When the Al(111)/NbO₂(101) interface is calculated with r2SCAN+rVV10 with HSE06 band edges (remark: this method failed a lab check: a barrier's change between two metals on one substrate), the n-SBH is 0.366 eV and the p-SBH is 1.15 eV. We ran r2SCAN+rVV10 on Cmcm KCuO2(010) on I4/mmm Bi2O2Se(112) and found that its W_sep is 0.529 J/m2, its shortest distance across the interface is 2.51 Å and its dipole-induced potential shift at the interface is -2.05 eV. When the interface between Mo(110) and Ga₂O₃(0001) (corundum structure) is calculated with r2SCAN+rVV10, the equilibrium interface separation deq is 1.93 Å. When La3Ni on amorphous HfO2 is calculated with r²SCAN (remark: a learned potential made the glass; this method failed a lab check: effective work function on HfO₂), the effective metal work function is 3.35 eV.